DFT results

Q: What does MACE-MPA-0+D3(BJ) (machine-learned potential) give for GdAgTe2 (space group P-421m)?
A: The elastic stiffness constant C$_{44}$ is 26.74 GPa, the max. Γ phonon freq. (computed cell) is 156.2 cm-1, the polycrystalline Poisson's ratio ν (Hill average) is 0.266, the polycrystalline P-wave velocity is 3.135 km s⁻¹, the v$_t$ (polycrystal) is 1.771 km s⁻¹ and the θ$_D$ from the mean sound velocity is 191.8 K.

Q: What does r²SCAN give for MgCdHg$_2$S$_4$ (space group P3m1, trigonal) (remark: without LO-TO splitting)?
A: The highest phonon wavenumber at q = 0 (without LO–TO splitting) is 353 cm-1.